First-principles data

Compound & Space group & System & Theory & Result \\
\hline
ordered GaP$_{0.25}$As$_{0.25}$Sb$_{0.5}$ (010) & Cm, no. 8 & 8.3-Å-thick slab & DFT-PBEsol & surface energy 0.59 J/m² \\
Bi$_3$SbTe$_6$ & Pm, no. 6 & isolated sheet, 1-layer slab & PBE+D3 & ionization potential 5.22 eV \\
LiAsSe2 & Cc & (010) surface, 5.4 Å film & DFT-PBEsol & mean distance to the nearest neighbour 2.436 Å; distance between the film's outermost nuclei 3.011 Å; shortest distance between two atoms 2.344 Å \\
ordered Mg$_{0.5}$Zn$_{0.5}$Cl$_2$ & C2/m, no. 12 & - & DFT (LDA) & theoretical band gap 4.09 eV \\